Formula  Symmetry  System  Functional  Remark  Result
CoH(PF3)4* dissociation to Co(PF3)4* + H* on the CoSi2(110) surface exposing both Co and Si  -  -  harmonic transition-state theory on optB88-vdW//rev-vdW-DF2  the same calculation in rev-vdW-DF2 missed its lab check on barriers  log10 of the rate constant of the forward reaction in s⁻¹ at 200 °C 8.0; log10 of the rate constant of the forward reaction in s⁻¹ at 300 °C 8.9; log10 of the rate constant of the forward reaction in s⁻¹ at 400 °C 9.5; log10 of the reverse rate coefficient in s⁻¹ per surface site at 300 °C, for unit coverages of the reacting species 11.6; log₁₀ of the surface reaction probability per collision from the gas phase at 300 °C -2.6
ordered Hf0.5Zr0.5O2  #7  W_Hf-H_i pair, net spin 1 μB at charge +2 and 2 μB at charge +1, in a metastable form at charge +2  DD-r2SCAN  the pair isn't bound at some charges; such values missed their lab check  Franck–Condon energy EFC in final charge state +2, from the ground-state geometry of initial charge state +1 0.92 eV; Huang–Rhys factor S for relaxation in charge state +2 from the geometry of charge state +1 15; 1D effective phonon energy ħΩ, charge +2, +2/+1 CCD 56 meV; Franck–Condon energy EFC in final charge state +1, from the ground-state geometry of initial charge state +2 0.91 eV; Huang–Rhys factor S for relaxation in charge state +1 from the geometry of charge state +2 15; 1D effective phonon energy ħΩ, charge +1, +2/+1 CCD 54 meV
amorphous Si3N4 with 4.3 F and 4.3 NH per nm²  -  etch step (*N)2(*NH)SiF + HF(g) + HF(g) → (*N)(*NH)SiF2 + *NH + HF(g) (HF breaking the Si-N back bond (to *N), with a second HF as the proton's relay), at the Si that starts bonded to F at 1.59, N at 1.69, N at 1.80 and N at 1.84 Å, whose 1.80 Å bond breaks, 1.16 nm² cell  HSE06-D3(BJ)//r2SCAN+rVV10  a ligand bridges two atoms, which the equation doesn't show; its edge-sharing tetrahedra may be unusually reactive; one patch of a glass that a learned potential made; one site of one small amorphous model; the surface is metastable, as it has a lower form  calculated band gap Eg of the thin slab after reaction (surface states included, any gas-phase product removed) 5.12 eV; top of the slab's occupied states relative to vacuum at the end of the step, with any evolved gas removed -7.03 eV; E_LUMO of the reacted slab (E_vac = 0, any gas product removed) -1.90 eV
cubic Y2O3  Ia-3  Si on Y's site next to Zr on Y's site, charge 0, C1 symmetry, local vibrational mode: the 2nd highest of 3, mainly a stretch of O-Si  DFT-r2SCAN  its lab check passed, but had no case like this  ²⁸Si→³⁰Si isotope shift of the harmonic frequency for the defect's Si atom -8.9 cm-1; harmonic isotopic shift on replacing ¹⁶O with ¹⁸O at a site 1.70 Å from the defect's Si -21.7 cm-1
amorphous mixed oxide of indium, gallium and zinc in the atomic proportions 2:1:1  -  O atom (bonded to 4 In; 2.25 Å from the defect) at interstitial H (charge -1; as H on metal; nearest metals In at 1.8 Å, In at 2.1 Å, In at 2.8 Å, Ga at 3.1 Å and In at 3.2 Å)  DFT-r2SCAN  not checked against measurements; a learned potential made the glass; usually not the lowest form at this charge; without the cell's charged background, about 0.2 eV higher per unit of positive charge; with the core hole its sign may differ  O 1s binding energy shift in the initial-state approximation, relative to the O mean in the pristine film 0.11 eV; initial-state chemical shift of the O 1s XPS binding energy from the same atom's defect-free value -0.15 eV
wurtzite BeO  P63mc  Li on Be's site next to a vacancy of O, charge +1, atom: O with 3 Be at 1.58 to 1.60 Å and 1 Li at 1.77 Å, 1.8 Å from the defect  HSE06 ΔSCF on r2SCAN geometries  such values missed their lab check  binding-energy shift of the O 1s photoemission peak from its position in the defect-free material -0.37 eV
atomic chlorine on Ta(110)  -  1.6 Cl atoms/nm², most stable site  BEEF-vdW on rescaled rev-vdW-DF2 geometries  the same calculation in rev-vdW-DF2 missed its lab check on pure metals  Cl adsorption energy relative to gas-phase HCl − ½ H2, negative when exothermic -2.34 eV
wurtzite AlN  -  Ge_Al-V_N pair, charge +1, spin 1/2, about Cs symmetry, nucleus: N with 4 Al at 1.86 to 1.90 Å, 4.77 Å from the atom with the most spin, mean of 2 alike  r2SCAN on HSE06 geometries  in a test radical the isotropic part was over 25% off the all-electron value  isotropic hyperfine parameter A_iso of ¹⁴N 15.1 MHz; ¹⁴N dipolar HFCC A_dip (A∥ = A_iso + 2A_dip) 2.20 MHz
In-Zn-O in the amorphous phase (In:Zn at. ratio 5:1)  -  In atom (bonded to 5 O; 2.88 Å from the defect) at an O vacancy holding two H (charge 0; as two H on metals; the missing O was bonded to 3 In; nearest metals In at 1.8 Å, In at 2.3 Å, In at 2.4 Å, In at 3.1 Å and In at 3.3 Å)  DFT-r2SCAN  such values missed their lab check, which had only other elements; a learned potential made the glass  ¹¹⁵In nuclear quadrupole coupling constant (C_Q) -249 MHz; EFG asymmetry parameter η 0.75
a-Al2O3 between two TaN(001) contacts  -  O atom (bonded to 3 Al at 1.80 to 1.90 Å; 3.8 Å into the amorphous Al2O3 from the electrode's outer plane) in a stack  PBEsol ΔSCF on r2SCAN geometries  atoms' shifts narrowly missed their lab check; one small model of the interface; the stack has a lower, rebuilt form; the shift's zero is unsure by a few tenths of an eV  EB − ⟨EB⟩ for O 1s (average taken in amorphous Al2O3, 3–5.5 Å from the metal) -0.54 eV; initial-state component of the O 1s BE shift (vs. mean BE 3–5.5 Å from the metal in a-Al2O3) -0.48 eV; final-state term of ΔEB(O 1s) relative to the mean line 3–5.5 Å from the metal in a-Al2O3 -0.06 eV
SiCl3* → SiCl2* + Cl* step on Ni-terminated δ-Ni2Si(100), indexed with b < a < c, at an Si precoverage of 13.4 nm⁻²  -  1.05 nm² cell  harmonic transition-state theory on optB88-vdW//rev-vdW-DF2  the same calculation in rev-vdW-DF2 missed its lab check on clean surfaces' barriers; the surface itself rearranges; the layer rearranges into a higher form than its reference, and a lower one may exist; the barrier may be too high, as the path starts above the reactants' lowest state; the saddle has no imaginary mode on a rigid slab  log10 of the reverse rate coefficient in s⁻¹ per surface site at 300 °C, for unit coverages of the reacting species 1.5
the reaction MoO2(acac)2* → MoO2(CH3C(O)CHC(CH2)O)(acac)* + H* on Mo(321) precovered with 5.4 Si per nm²  -  1.67 nm² cell, acac: acetylacetonate  rev-vdW-DF2  -  C-H bond length in the transition state (breaking bond) 1.55 Å; absolute value of the transition-state imaginary frequency, frozen slab 1018 cm-1; Bader charge on the adsorbate in the transition state (net) -2.35 e; ZPVE correction to the forward barrier height -0.21 eV
AlSb (F-43m) at a substitutional C doping level of 2.7×10²⁰ cm⁻³ (Sb-site dopant fraction x = 1.56%)  -  periodic array of neutral dopants, at the undoped r2SCAN+rVV10 lattice, no spin-orbit coupling  TASK on r2SCAN geometries  not checked against measurements  ΔEC on doping, lowest sublevel of the split edge -0.027 eV; CB-edge spectral weight in the lowest split level 79 %; doping-induced shift of the second-lowest level of the split conduction band edge 0.107 eV; spectral weight of the second-lowest level of the split conduction band edge 11 %
O vacancy plus F close to the interface between amorphous Al2O3 and β-phase Ga2O3(-201)  -  3.3 Å into the β-Ga2O3 from interface 1  DFT-r2SCAN  one site in one model; not checked against measurements  passivation reaction energy (negative if exothermic) exchanging atoms with F2 molecules (Fermi level at mid-gap of β-Ga2O3) -4.91 eV; passivation reaction energy (negative if exothermic) from HF, releasing 1/2 H2 (Fermi level at mid-gap of β-Ga2O3) -2.09 eV
dissociation of adsorbed Co(CO)3(NO) into adsorbed Co(CO)3 and NO on mixed Al/Co-terminated CoAl(110) precovered with 14.3 aluminum atoms per nm²  -  0.91 nm² cell  harmonic transition-state theory on r2SCAN+rVV10//rev-vdW-DF2  the same calculation in rev-vdW-DF2 missed its lab check on clean surfaces' barriers; the surface itself rearranges; only an estimate, as no saddle converged; the slab's lower magnetic state isn't used; may be too fast, as any rise to the separated fragments isn't counted  log₁₀ of the surface reaction probability per collision from the gas phase at 300 °C 0.0
N dangling bond (back-bonded to two Si) near the SiO2/Si3N4 interface  -  2.8 Å into the amorphous Si3N4 from interface 2, total charge 0, reaction: N-H → bare N + H on a nearby anion  DFT-r2SCAN  one path at one site in one model; not checked against measurements  forward reaction barrier 1.51 eV; energy of the transition state relative to the final state 0.06 eV; energy of the final state relative to the initial state 1.45 eV
Ti-site Rh in amorphous TiN  -  mean over sites  DFT-r2SCAN  not checked against measurements; a learned potential made the glass; only 2 sites gave a value; sites were chosen for an easy hop of the host's atom  solute–vacancy binding energy for an adjacent Ti vacancy (positive = attraction) -0.36 eV; activation energy of the vacancy hop relative to that of Ti itself (difference in barriers minus vacancy binding) -0.56 eV
α-Al2O3  #167  Y_Al-V_O pair, charge +1, spin 1/2, about C1 symmetry, nucleus: Al with 5 O at 1.75 to 1.97 Å, 3.83 Å from the atom with the most spin  DFT-HSE06  -  ²⁷Al quadrupolar coupling constant 5.90 MHz; EFG asymmetry parameter η 0.62; net spin within the atom's Voronoi cell 0.082 electrons; local s-channel spin population (PAW-sphere projection) 0.003 electrons; p-orbital spin population in the atom's PAW sphere 0.008 electrons; d-orbital spin population in the atom's PAW sphere 0.006 electrons
bare bixbyite In2O3(111)  -  ligand transfer O* + NbF5 → O-NbF4* + F*, which hands F to a top In atom (originally bonded to 5 O), 1.78 nm² cell  rev-vdW-DF2//r2SCAN+rVV10  not checked against measurements; a higher saddle may lie on the way; includes a rearrangement of the surface  activation barrier in the reverse direction 0.58 eV
amorphous In-Ga oxide (In:Ga = 2:1)  -  H atom (of a hydroxyl; nearest O at 0.970 and 2.38 Å; its O has Ga at 2.00 Å (which has 5 O), In at 2.30 Å (6 O), In at 2.50 Å (5 O)) at interstitial H (charge -1; as a hydroxyl; nearest metals Ga at 2.4 Å, In at 2.7 Å, In at 2.8 Å, Ga at 2.8 Å and In at 3.0 Å)  DFT-r2SCAN  such values missed their lab check, which had only other elements; a learned potential made the glass; it may ionize in a larger cell; metals trap two of the electrons, and in HSE06 such forms are almost never as stable as charge +1  C_Q(²H) 0.292 MHz; EFG asymmetry parameter η 0.03
near-interfacial Ga_i defect in an a-Al2O3/a-InGa3Zn2O8 stack  -  1.8 Å into the amorphous InGa3Zn2O8 from interface 1, bonded to 4 O at charge +3, bonded to 3 O + 1 Zn at charge +1  DFT-HSE06  one site in one model; includes a wider rearrangement of the stack; not converged with the cell's size; an unsure charge correction; its depth differs with its charge; this method missed its lab check  effective correlation energy U_eff at charge state +2 -1.18 eV
hydroxylated hexagonal La2O3(0001), with 10.0 OH per nm²  -  O atom (bonded to Mo, and to La of the surface) of intact adsorbed MoO2Cl2, coverage 0.83 per nm²  r2SCAN on r2SCAN+rVV10 geometries  one of several forms of this termination; the surface is metastable, as it has a lower form; partly dissociated, with a bond stretched by over 18%; a bond of the surface opens  Bader charge on O in the ground state -0.94 e
diamond-cubic Ge  #227  Mn_Ge defect, at the measured lattice, charge -2, spin 5/2, about Td symmetry, nucleus: Ge with 4 Ge at 2.44 to 2.45 Å, 8.0 Å from the atom with the most spin, mean of 12 alike  PBEsol on HSE06 geometries  -  net spin within the atom's Voronoi cell 0.007 electrons
monoclinic HfO2  -  Al_Hf-Al_Hf pair, net spin 2 μB at charge +2 and 1 μB at charge +1  DFT-HSE06  the same atoms are lower as another defect; such energies were too low in their lab check  vertical emission energy for radiative capture of an electron by the defect in charge state +2 3.89 eV